DFT results

Task: estimate the MACE-MPA-0 (machine-learned potential) result for ordered Ta0.5Nb0.5Mo4 in No. 65 (-1% equibiaxial strain in (001)).
Answer: volume per atom 16.0 A^3/atom

Q: What does r2SCAN give for CsCl-type MnPd (-1.2% equibiaxial strain in (001)) (remark: not the ground state)?
A: The frequency of the lowest Γ-point optical mode (negative values denote imaginary frequencies) is 198.4 cm-1.

Task: estimate the PBEsol result for InAl3PAs3 in Pmm2 (-3% uniaxial strain along [010]).
Answer: frequency of the lowest Γ-point optical mode (negative values denote imaginary frequencies) 53.39 cm-1

Task: estimate the r2SCAN result for Ca4PCl5 in No. 12 (+2% [100] uniaxial strain).
Answer: d_max from Ca to its first coordination shell 2.927 Å and mean strain normal to the load axis -0.352 %

Q: What does SCAN give for Cs2HgS2 in I4/mmm (remark: doubtful: it includes the strain energy of another functional's geometry)?
A: The ΔHf is -1.03 eV per atom.

Q: What does mBEEF give for TaTi4CN4 in No. 156 (remark: doubtful: the run may have ended in a false, metastable or unconverged electronic or spin state)?
A: The net spin moment is 0.31 Bohr magnetons per atom.

Q: What does PBEsol give for LaHg3Al in No. 107 (+0.5% equibiaxial strain in (001))?
A: The density of electronic states g(E) within roughly 0.2 eV on either side of the Fermi level is 0.423 states/eV per atom, the E_strained − E_unstrained is 0.292 meV per atom and the average in-plane stress (tensile positive) is 0.420 GPa.

Task: estimate the MACE-MPA-0 (machine-learned potential) result for Sc4AgZn in No. 123.
Answer: volume per atom 21.6 A^3/atom